{"formula": "tetragonal BiSnMgBa", "sg": "I4/mmm, #139", "xc": "r²SCAN+rVV10", "energy of formation [eV/atom]": -0.66}
{"formula": "rhombohedral CsSbP2O8", "sg": "R-3, #148", "xc": "DFT-HSE06", "calculated least direct gap [eV]": 5.39}
{"formula": "monoclinic HgCl2·H2O", "sg": "P21, #4", "xc": "DFT-HSE06", "calculated least direct gap [eV]": 4.31, "calculated band gap with spin-orbit coupling [eV]": 4.15}
{"formula": "rhombohedral Ti2BaRaO6", "sg": "R3m, #160", "xc": "DFT-r2SCAN", "highest vibration at Γ, without the longitudinal shift [cm⁻¹]": 772, "strongest Raman line between 120 and 400 cm⁻¹ [cm⁻¹]": 335, "scattering efficiency of the strongest Raman line between 120 and 400 cm⁻¹ [10⁻⁹ per cm and steradian]": 1534.9, "scattering efficiency of all the Raman lines between 120 and 400 cm⁻¹, longitudinal ones aside [10⁻⁹ per cm and steradian]": 3240.2, "share of the strongest Raman line between 120 and 400 cm⁻¹ in the area of all above 50 cm⁻¹, longitudinal ones aside [%]": 34}
{"formula": "pyrite-type RhO2", "xc": "r²SCAN, for the best-conducting or the mean polarisation", "energy of the lowest plasmon for the best-conducting or the mean polarisation [eV]": 10.31}
{"formula": "orthorhombic CaB2C4", "sg": "Amm2, #38", "xc": "PBEsol, Reuss's bound at 300 K", "Reuss bulk modulus at 300 K by PBEsol [GPa]": 110.9}
{"formula": "hexagonal Tl3Sr", "sg": "P63/mmc, #194", "xc": "linear response in PBEsol", "electron-phonon coupling λ": 0.92}
{"formula": "CrB-type AlZr", "sg": "Cmcm, #63", "observed": "density 5.02 g/cm³ (X-ray density, Guinier X-ray diffraction)", "xc": "DFT-r2SCAN", "density [g/cm³]": 5.00, "energy above competing phases [meV/atom]": 21, "cohesive energy [eV/atom]": 5.16, "states at Fermi level [per eV per atom]": 0.58}